First-principles data

formula & symmetry & case & method & result \\
\hline
Ba3Sn2 & P43212 & - & r²SCAN & K0 28 GPa \\
Ba2TiOF6 & Cc & - & HSE06 & calculated band gap 6.00 eV \\
Mg3CdO4 & Cmmm & carriers: electrons & PBEsol, with the gap widened to HSE06's & electronic part of the relative permittivity after widening the bandgap to that of HSE06 3.5; static dielectric constant ε0 with a scissor correction to the HSE06 gap 14.1 \\
Sr2Ni(SeO3)3 & P-1 & - & r2SCAN+U & modulus of rigidity 25 GPa; Young's modulus 64 GPa \\
HgBeSe2 & I-42d & - & a thermal average over PBEsol's bands (fitted to HSE06's, with spin-orbit coupling) & hole conductivity effective mass (HSE06 bands) 0.693 m0 \\
AgGaAl4S8 & F-43m & temperature: 300 & Boltzmann equation in r2SCAN & BTE-calculated mean phonon thermal conductivity κph at 300 K using the r²SCAN functional 3.04 W/(m K); κ_lat along the lowest-conductivity axis (T = 300 K, r²SCAN) 3.04 W/(m K); maximum-to-minimum directional phonon thermal conductivity ratio at 300 K from the r²SCAN functional 1; mean phonon Γ/ω (r2SCAN, 300 K) 2.2 %; fractional contribution of intermode tunnelling to κph at T = 300 K from the phonon Boltzmann equation in r2SCAN 11.57 % \\
LaZrSbO6(11-22) & P312 & - & r²SCAN & surface formation energy 1.07 J m-2 \\
LuAlO3 & Pnma & - & HSE06 & calculated band gap 7.72 eV \\